Computed values

formula	system	method	remark	reaction energy (from the separated reactants to the separated products) [eV]
amorphous HfO2 surface with an OH density of 6.7 nm⁻²	reaction O-H* + Y(MeCp)3 → O-Y(MeCp)2* + MeCpH (Y(MeCp)3 = tris(methylcyclopentadienyl)yttrium), surface cell area 1.19 nm²	HSE06-D3(BJ)//r2SCAN+rVV10	not checked against measurements; one patch of a glass that a learned potential made	-1.97